Calculated properties

compound, symmetry, case, method, result
GaAl2PAs2, Immm, -, vdW-DF3-opt2, formation energy -0.2 eV/atom
CsKAl2Pb2, P4mm, -, HSE06, computed band gap 0.0 eV
BaSrGa2Sn2, P4mm, -, HSE06, volume 31 Å³/atom
TaMo6, R-3m, "+2% biaxial strain in the (0001) plane, other dimensions held", EAM (force field), lowest optical phonon at the zone centre (negative if imaginary) 130.3 cm⁻¹